Computed values

the Ru(acac)3 adsorbate on the (10-15) face of Ru bearing an adlayer of 10.6 boron atoms per square nanometer (1.69 nm² cell, acac: acetylacetonate) was studied in rev-vdW-DF2 (remark: the surface itself rearranges; the program warned about an electronic state; the search may have missed a lower arrangement of the layer), where its minimum adsorbate–surface C–Ru distance equals 2.15 Å, its minimum adsorbate–surface O–Ru distance equals 2.15 Å, its longest intra-adsorbate C-C bond length equals 1.51 Å, its length of the longest Ru-O bond within the adsorbed species equals 2.04 Å and its length of the longest C-O bond within the adsorbed species equals 1.39 Å.